Computed values

formula & space group & system & functional & shortest interatomic distance to Ga at the core in charge state -2 [Å] & Löwdin atomic charge of Ga at the dislocation core (defect charge state -2) [e] & core-centre distance of the minimum-energy site, charge -2 [Å] & excess Voronoi volume of its most stable site in the clean dislocation core, for charge state -2 [%] \\
\hline
BP & F-43m & substitutional Ga on the P site at the P-core 30° Shockley partial, Burgers vector 1/6⟨112⟩, line along ⟨110⟩, glide plane (111), core structure: glide set, with its core atoms paired along the line, one defect per 12.8 Å of line & r²SCAN & 2.02 & 0.22 & 0.9 & 9.4 \\